Computed values

PET-MAD-S 1.6 (machine-learned potential) predicts that the point defect Zr_Sr in distrontium stannate (space group #64) (1 in 8) has a substitution energy of 0.8 eV.
MACE-MPA-0 (machine-learned potential) gives the point defect I_S (site 1 of 3) in wurtzstannite CZGeS (1 in 16) a substitution energy of 1.1 eV.
SOGGA gives the point defect Pb_Ca (site 2 of 2) in tricalcium divanadate (space group #12) (1 in 12) (remark: doubtful: it includes the strain energy of another functional's geometry) a substitution energy of 4.2 eV.
r²SCAN+rVV10 gives the point defect Pb_In (site 1 of 4) in In4Al3As6Sb (space group #8) (1 in 12) (remark: doubtful: it includes the strain energy of another functional's geometry) a substitution energy of 1.5 eV.